Formula  Symmetry  Case  Theory  Result
BaSbSe2F  P21/c  sheet, 2 layers  SevenNet-0+D3(BJ) (machine-learned potential)  cleaving energy 0.49 J/m^2
(010) Sc2Fe2CSn2 surface  C2/m, #12  8.4 Å thin film  DFT-r2SCAN  net spin moment 0.64 Bohr magnetons per atom